DFT results

[r2SCAN meta-GGA] Y4MgO4Se3 [R-3m]: net magnetization = 0.00 μB per atom